First-principles data

baddeleyite (zirconium dioxide), substitutional C on the O site (C_O), charge +1, spin 1/2, on the O site with 3 Zr at a mean 2.09 Å, about C1 symmetry, nucleus: Zr with 6 O at 2.08 to 2.26 Å and 1 C at 2.29 Å, 2.29 Å from the atom with the most spin / r²SCAN on HSE06 geometries (remark: this charge is never the stable one; the isotropic part is numerically unsure by about 3 MHz; the isotropic part lacks core polarization; in a test radical the isotropic part was over 25% off the all-electron value) / ⁹¹Zr Fermi contact term A_iso: -1.63 MHz